DFT results

α-GaN, V_{Ga}–V_{N}, charge +3, spin 3/2, about Cs symmetry, nucleus: Ga with 4 N at 1.93 to 1.94 Å, 1.94 Å from the atom with the most spin, mean of 2 alike, the higher in isotropic coupling's size of 2 such by hybrid DFT (HSE06) (remark: a state with opposed spins is lower; the ground state is unsure) => e²qQ/h for ⁶⁹Ga 11.7 MHz, asymmetry of the EFG tensor 0.33, spin density integrated over the atom's Voronoi cell -0.005 electrons, s-projected spin magnetization within the atom's PAW sphere -0.006 electrons, l = 1 component of the spin population in the atom's PAW sphere -0.011 electrons, N_d↑ − N_d↓ in the atom's PAW sphere 0.009 electrons